compound & space group & case & theory & result & experiment \\
\hline
ordered MoSTe$_{0.5}$Se$_{0.5}$ & R3m, No. 160 & superlattice with 2/2 periodicity & PBE+D3(BJ) & density 6.605 g/cm³; mean distance to the nearest neighbour 2.481 Å; lattice constant a 3.271 Å; lattice constant c 75.31 Å; mean distance from Se to its 3 nearest neighbours 2.535 Å; mean distance from Te to its 3 nearest neighbours 2.705 Å & - \\
CaLaPbSn$_{5}$ & Pmm2, No. 25 & superlattice with 1/1 periodicity & PBEsol & density 7.649 g/cm³; mean distance to the nearest neighbour 3.315 Å; lattice constant a 4.720 Å; lattice constant b 4.730 Å; lattice constant c 9.525 Å; mean distance from Ca to its 12 nearest neighbours 3.329 Å & - \\
ZrNbCN & P4/mmm, No. 123 & superlattice with 1/1 periodicity & PBE & density 7.391 g/cm³; mean distance to the nearest neighbour 2.256 Å; lattice constant a 3.235 Å; lattice constant c 4.511 Å; mean distance from N to its 6 nearest neighbours 2.277 Å; mean distance from C to its 6 nearest neighbours 2.277 Å & - \\
ordered PbSnTe$_{0.5}$S$_{0.5}$Se & P4/mmm, No. 123 & superlattice with 2/2 periodicity & r2SCAN & density 6.918 g/cm³; mean distance to the nearest neighbour 3.003 Å; lattice constant a 4.347 Å; lattice constant c 24.63 Å; mean distance from S to its 6 nearest neighbours 3.027 Å; mean distance from Te to its 6 nearest neighbours 3.124 Å & - \\
Cs2MgCdBr6 & P-6m2 & 2 + 2 superlattice & PBEsol & density 4.457 g/cm³; mean distance to the nearest neighbour 2.917 Å; lattice constant a 7.588 Å; lattice constant c 13.18 Å; mean distance from Cd to its 6 nearest neighbours 2.758 Å; mean distance from Mg to its 6 nearest neighbours 2.670 Å & - \\
ordered TaAs$_{0.5}$P$_{0.5}$ & Imm2, No. 44 & - & PBE & density 11.59 g/cm³; mean distance to the nearest neighbour 2.560 Å; lattice constant a 3.379 Å; lattice constant b 3.420 Å; lattice constant c 11.60 Å; mean distance from Ta to its 6 nearest neighbours 2.586 Å & - \\
Mo$_{2}$AsPO & P2/m, No. 10 & superlattice with 1/1 periodicity & PBEsol & density 6.170 g/cm³; mean distance to the nearest neighbour 2.086 Å; lattice constant a 6.983 Å; lattice constant b 3.117 Å; lattice constant c 8.366 Å; β of the conventional cell 112.0 ° & - \\
ordered Al$_{0.5}$Ga$_{0.5}$P$_{0.5}$As$_{0.5}$ & Pmm2, No. 25 & superlattice with 3/3 periodicity & PBEsol & density 3.912 g/cm³; mean distance to the nearest neighbour 2.394 Å; lattice constant a 3.933 Å; lattice constant b 3.934 Å; lattice constant c 16.68 Å; mean distance from Ga to its 4 nearest neighbours 2.406 Å & - \\
CuAu-ordered GaAs$_{0.5}$P$_{0.5}$ & P-4m2, No. 115 & superlattice with 1/1 periodicity & r2SCAN & density 4.747 g/cm³; mean distance to the nearest neighbour 2.393 Å; lattice constant a 3.929 Å; lattice constant c 5.559 Å; mean distance from P to its 4 nearest neighbours 2.379 Å; mean distance from As to its 4 nearest neighbours 2.434 Å & - \\
TaWCN & P3m1, No. 156 & superlattice with 1/1 periodicity & LDA & density 13.00 g/cm³; mean distance to the nearest neighbour 1.963 Å; lattice constant a 3.099 Å; mean distance from N to its 4 nearest neighbours 2.056 Å; mean distance from C to its 4 nearest neighbours 2.028 Å & - \\
ordered Ta$_{0.5}$Nb$_{0.5}$C & Pmma, No. 51 & - & PBE & density 11.01 g/cm³; mean distance to the nearest neighbour 2.240 Å; lattice constant a 5.358 Å; lattice constant b 3.111 Å; lattice constant c 5.388 Å; mean distance from C to its 6 nearest neighbours 2.241 Å & - \\
Hf3Zr3O2 & P312 & 2 + 2 superlattice & PBEsol & density 10.25 g/cm³; mean distance to the nearest neighbour 2.230 Å; lattice constant a 5.545 Å; lattice constant c 10.24 Å; mean distance from Zr to its 2 nearest neighbours 2.255 Å; mean distance from Hf to its 2 nearest neighbours 2.221 Å & - \\
SnPbSTe & Pm, No. 6 & superlattice with 2/2 periodicity & PBE & density 6.247 g/cm³; mean distance to the nearest neighbour 2.853 Å; lattice constant a 4.580 Å; lattice constant b 4.360 Å; lattice constant c 12.95 Å; β of the conventional cell 93.13 ° & - \\
PtRuNi$_{2}$Si$_{2}$Ge$_{2}$ & P1, No. 1 & superlattice with 2/2 periodicity & PBE & density 9.010 g/cm³; mean distance to the nearest neighbour 2.378 Å; lattice constant a 5.516 Å; lattice constant b 6.245 Å; lattice constant c 6.580 Å; mean distance from Si to its 8 nearest neighbours 2.499 Å & - \\
ReMoSSeTe$_{2}$ & P3m1, No. 156 & superlattice with 1/1 periodicity & rev-vdW-DF2 & density 8.256 g/cm³; mean distance to the nearest neighbour 2.558 Å; lattice constant a 3.367 Å; lattice constant c 13.29 Å; mean distance from Mo to its 6 nearest neighbours 2.630 Å; mean distance from Re to its 6 nearest neighbours 2.579 Å & - \\
Fe2CoNiB4 & Pm & 1 + 1 superlattice & PBE & density 7.170 g/cm³; mean distance to the nearest neighbour 1.960 Å; lattice constant a 3.976 Å; lattice constant b 2.985 Å; lattice constant c 5.320 Å; β of the conventional cell 90.93 ° & - \\
ordered Al$_{0.5}$In$_{0.5}$GaNAs & Pc, No. 7 & superlattice with 2/2 periodicity & PBE & density 5.280 g/cm³; mean distance to the nearest neighbour 2.119 Å; lattice constant a 6.156 Å; lattice constant b 7.410 Å; lattice constant c 6.331 Å; β of the conventional cell 90.02 ° & - \\
NiV$_{2}$ & Fm-3m, No. 225 & - & PBEsol & density 6.372 g/cm³; mean distance to the nearest neighbour 2.386 Å; lattice constant a 5.511 Å; mean distance from V to its 4 nearest neighbours 2.386 Å & - \\
RuRhCoNi & Pm & 1 + 1 superlattice & PBEsol & density 11.02 g/cm³; mean distance to the nearest neighbour 2.477 Å; lattice constant a 4.540 Å; lattice constant b 2.619 Å; lattice constant c 8.153 Å; β of the conventional cell 90.02 ° & - \\
Mg$_{2}$CdAsP & P-4m2, No. 115 & superlattice with 4/4 periodicity & PBEsol & density 4.360 g/cm³; mean distance to the nearest neighbour 2.642 Å; lattice constant a 3.837 Å; lattice constant c 27.62 Å; mean distance from As to its 7 nearest neighbours 2.743 Å; mean distance from P to its 7 nearest neighbours 2.702 Å & - \\
LaYBr3Cl3 & P-6 & 1 + 1 superlattice & PBEsol & density 4.533 g/cm³; mean distance to the nearest neighbour 2.911 Å; lattice constant a 7.612 Å; lattice constant c 4.189 Å; mean distance from Cl to its 3 nearest neighbours 2.869 Å; mean distance from Br to its 3 nearest neighbours 3.027 Å & - \\
ordered Zr$_{0.5}$Ti$_{0.5}$N & P4/nmm, No. 129 & superlattice with 4/4 periodicity & PBE & density 6.317 g/cm³; mean distance to the nearest neighbour 2.141 Å; lattice constant a 3.151 Å; lattice constant c 17.70 Å; mean distance from Zr to its 6 nearest neighbours 2.255 Å; mean distance from Ti to its 6 nearest neighbours 2.191 Å & - \\
ordered MgTe$_{0.5}$Se$_{0.5}$ & P4/nmm, No. 129 & superlattice with 4/4 periodicity & PBE & density 4.435 g/cm³; mean distance to the nearest neighbour 2.762 Å; lattice constant a 4.084 Å; lattice constant c 22.92 Å; mean distance from Se to its 6 nearest neighbours 2.822 Å; mean distance from Te to its 6 nearest neighbours 2.941 Å & - \\
Co4NiPtCu2 & P2/m & 1 + 1 superlattice & PBEsol & density 11.26 g/cm³; mean distance to the nearest neighbour 2.475 Å; lattice constant a 4.309 Å; lattice constant b 2.555 Å; lattice constant c 8.412 Å; β of the conventional cell 100.8 ° & - \\
ordered Ta$_{0.5}$Nb$_{0.5}$Se$_{0.5}$S$_{0.5}$Te & P3m1, No. 156 & superlattice with 1/1 periodicity & r2SCAN+D3(BJ) & density 7.378 g/cm³; mean distance to the nearest neighbour 2.620 Å; lattice constant a 3.536 Å; lattice constant c 13.31 Å; mean distance from S to its 3 nearest neighbours 2.473 Å; mean distance from Se to its 3 nearest neighbours 2.588 Å & - \\
Ta$_{3}$CN$_{2}$ & P-6m2, No. 187 & - & PBEsol & density 14.86 g/cm³; mean distance to the nearest neighbour 2.214 Å; lattice constant a 2.960 Å; lattice constant c 8.584 Å; mean distance from Ta to its 6 nearest neighbours 2.229 Å & - \\
ordered Cd$_{0.25}$Mg$_{0.75}$Se$_{0.5}$S$_{0.5}$ & Cm, No. 8 & superlattice with 1/1 periodicity & r2SCAN & density 3.379 g/cm³; mean distance to the nearest neighbour 2.489 Å; lattice constant a 15.21 Å; lattice constant b 4.154 Å; lattice constant c 7.188 Å; β of the conventional cell 118.2 ° & - \\
Mn$_{2}$CoNiSi$_{2}$ & P-6m2, No. 187 & superlattice with 1/1 periodicity & PBEsol & density 7.169 g/cm³; mean distance to the nearest neighbour 2.325 Å; lattice constant a 3.908 Å; lattice constant c 4.967 Å; mean distance from Co to its 11 nearest neighbours 2.469 Å; mean distance from Ni to its 11 nearest neighbours 2.475 Å & - \\
clausthalite (PbSe) & - & - & PBE & density 7.906 g/cm³; mean distance to the nearest neighbour 3.109 Å; lattice constant a 6.218 Å; mean distance from Se to its 6 nearest neighbours 3.109 Å & density = 8.26 g/cm³ (rock salt), a = 6.124 Å (halite, 298 K) \\
NbMoSe4 & Cm & - & r2SCAN+D3(BJ) & density 6.657 g/cm³; mean distance to the nearest neighbour 2.545 Å; lattice constant a 12.81 Å; lattice constant b 3.388 Å; lattice constant c 5.873 Å; β of the conventional cell 98.87 ° & - \\
ordered Mg$_{0.5}$Zn$_{0.5}$O & P-4m2, No. 115 & superlattice with 4/4 periodicity & PBEsol & density 4.251 g/cm³; mean distance to the nearest neighbour 1.975 Å; lattice constant a 3.234 Å; lattice constant c 18.18 Å; mean distance from Zn to its 4 nearest neighbours 1.973 Å; mean distance from Mg to its 4 nearest neighbours 1.979 Å & - \\
Mn$_{3}$Cu$_{3}$Sn$_{2}$ & P-3m1, No. 164 & superlattice with 2/2 periodicity & PBE & density 8.332 g/cm³; mean distance to the nearest neighbour 2.652 Å; lattice constant a 5.569 Å; lattice constant c 8.798 Å; mean distance from Mn to its 12 nearest neighbours 2.749 Å; mean distance from Cu to its 12 nearest neighbours 2.743 Å & - \\